r2SCAN+SOC predicts that PtTiCuAl3 (Pmm2) has a calculated energy band gap of 0.0 eV.
OFR2 predicts that TaNb2MoP4 (Pmm2) has a DOS within ~0.2 eV of EF of 0.331 states/eV per atom.